First-principles data

## K2PdTe2 (space group Immm)
r2SCAN results
total magnetic moment per atom: 0.0 μ_B/atom

## ZnBa2As2 (space group #72), bands: hse06, direction: fastest, kelvin: 300, field: 100, length: 50, screening: 0.025
ensemble Monte Carlo (on r2SCAN's valleys corrected by HSE06, with an input set by hand) results
remark: with an input chosen by hand
peak drift velocity vp of electrons: 0.40 10⁷ cm/s
field E at which electron vd reaches 90% of v_max: 47 kV/cm
percentage fall in electron velocity from its maximum on doubling the field: 16 %
electron vd (100 kV/cm): 0.38 10⁷ cm/s
electron ⟨E⟩ at 100 kV/cm: 0.274 eV
electron v_avg from x = 0 to 50 nm under an applied field of 100 kV/cm: 0.53 10⁷ cm/s

## TmMoO4F (space group P21/c)
BSE on r2SCAN results
X-ray linear dichroism (XLD) at the oxygen K edge: 3.03 Mb
BSE core-exciton binding energy of the first O K-edge peak: 2.7 eV

## ZrLa3O (211) surface (space group #221)
r2SCAN+rVV10 results
surface energy: 1.3 J/m^2

## Pd (space group #225)
r2SCAN results
maximum local moment m_max: 0.44 Bohr magnetons
spontaneous magnetization: 0.32 T
unsigned degree of spin polarisation at EF: 79 %
lowest energy among non-FM spin configurations, referenced to FM: 12 meV per magnetic atom

## Sc5AsSe4 (space group #71)
phonons alone in r2SCAN, at 300 K results
electron MFP at room temperature (r²SCAN, incl. SOC correction if any): 3.3 nm
r2SCAN electron-phonon resistivity at room temperature, SOC-corrected where applicable: 36.45 uOhm cm

## Mg3HgSe4 (space group P-43m)
strained cells' levels (r2SCAN, without spin-orbit coupling) results
deformation potential constant for holes: 1.1 eV

## NiHfBr6 (space group R3)
r2SCAN+U results
remark: the magnetic order is undecided
total magnetic moment per atom: 0.2 μ_B/atom

## CuNi3N (space group #221)
r2SCAN results
maximum local moment m_max: 0.31 Bohr magnetons
spontaneous magnetization: 0.23 T
unsigned degree of spin polarisation at EF: 43 %
lowest energy among non-FM spin configurations, referenced to FM: 9 meV per magnetic atom

## NpGdTe4 (space group #44)
time-dependent r2SCAN results
main peak position of the TDDFT energy-loss function: 16.4 eV

## RbMo3S3 (space group P63/m)
r2SCAN+rVV10 results
computed E_gap: 0.0 eV

## NiAsO3 (space group #146)
r2SCAN+U results
total magnetic moment per atom: 0.0 μ_B/atom

## Al5Mn3 (space group #139)
r2SCAN, with independent particles results
193 nm k value of the film: 2.57
index of refraction of the film at 193 nm: 1.25
thickness needed to block 193 nm light to OD 3: 43 nm

## AuZnGa (space group F-43m)
r2SCAN, from the Fermi surface results
average plasma frequency: 8.75 eV

## brownmillerite Sr2In2O5 (space group Ima2)
PBEsol results
computed E_gap: 1.0 eV

## Bi4AgTe7 (space group #164)
r2SCAN+rVV10 results
phonon MFP at 50% of cumulative κL at room temperature from the Boltzmann transport equation with r2SCAN: 11.4 nm
four-phonon scattering fraction for heat-carrying modes at room temperature from the Boltzmann transport equation with r2SCAN: 10.5 %